First-principles data

Crystal & Symmetry & System & Functional & Remark & ¹⁴N principal hyperfine coupling constant (smallest in magnitude) [MHz] & ¹⁴N A-tensor eigenvalue of intermediate magnitude [MHz] & Principal ¹⁴N hyperfine coupling constant of largest magnitude [MHz] & Core contribution to A$_{iso}$(¹⁴N) [MHz] \\
\hline
beta-Si3N4 & P63/m & Rh on Si's site, charge -2, spin 3/2, about Cs symmetry, nucleus: N with 2 Si at 1.64 to 1.65 Å and 1 Rh at 2.00 Å, 2.0 Å from the atom with the most spin & HSE06 & - & 4.64 & 7.41 & 9.92 & -2.42 \\
wurtzite GaN & - & defect pair of Mn at the Ga position and Li at the Ga position, charge +1, spin 1/2, about Cs symmetry, nucleus: N with 3 Ga at 1.94 Å, 5.13 Å from the atom with the most spin & HSE06 & the ground state is unsure; may not be the lowest state of this charge; may be spin-contaminated & 7.86 & 7.91 & -101 & 36.9 \\
wurtzite AlN & P6$_{3}$mc, no. 186 & defect pair of Li at the Al position and C at the N position, charge -2, spin 1/2, about C3v symmetry, nucleus: N with 3 Al at 1.82 to 1.83 Å and 1 Li at 1.99 Å, 3.33 Å from the atom with the most spin, mean of 3 alike & HSE06 & - & 2.02 & 2.03 & 4.97 & -0.82 \\